{"formula": "ZnGa2S2Te2", "sg": "#1", "case": "neutral S vacancy (V_S) (site 2 of 2), pure-element reservoirs, 35-atom supercell", "xc": "PET-OMAD-S+D3(BJ) (machine-learned potential)", "E_form [eV]": 2.82}
{"formula": "La2YLuO6", "sg": "#146", "case": "neutral native O interstitial (O_i), pure-element reservoirs, 30-atom supercell", "xc": "DFT-PBEsol", "E_form [eV]": 0.32}